Calculated properties

orthorhombic Cd$_3$Se$_2$Te (Imm2), (010)-oriented surface, film thickness 19.8 Å
functional: EV93
theoretical bandgap: 1.3 eV

tetragonal FePt$_2$Ta (I4/mmm), (100)-oriented surface, film thickness 7.7 Å
functional: rev-vdW-DF2
theoretical bandgap: 0.0 eV